Simulation summary

We ran HSE on Zn2GeTe4 (I-42m) and found that its computed band gap is 1.1 eV.

When ZnNiF6 (R-3) is calculated with r²SCAN, the V/N is 11 Å³ per atom.

We ran r²SCAN+U on lanthanum cobalt oxide (LaCoO3) (P-1) and found that its crystallographic density D_x is 7.11 g/cm3 and its ΔE vs. competing phases is -29 meV/atom. Experiment gives LaCoO3 (R-3c) a density of 7280 kg/m³ (298 K, theoretical density from lattice constants).

We ran r²SCAN+D4 on Ag2PS3 (P-1) and found that its computed band gap is 2.2 eV.

We ran r²SCAN on Mn3CrSe4 (Pmn21) and found that its net magnetic moment μ is 0.1 μ_B/atom.

We ran r²SCAN on MnFe2P2 (I4/mmm) and found that its highest magnetic moment on any atom is 4.13 Bohr magnetons, its saturation magnetisation μ_0M_s is 0.71 T, its absolute spin polarisation at the Fermi level is 26 % and its energy of the lowest non-ferromagnetic order relative to the ferromagnetic state is 93 meV per magnetic atom.

When ordered Cs0.6Rb0.4Au (C2/m) is calculated with GGA-PBE, the V/N is 60 Å³ per atom.

When PaPt2AlSi (P4/nmm) is calculated with r²SCAN, the net magnetic moment μ is 0.0 μ_B/atom.